{"formula": "tetragonal Sr2ZrTiO6", "sg": "#127", "xc": "LAK", "remark": "doubtful", "hole mass (harmonic mean over directions) [m_e]": 1.795}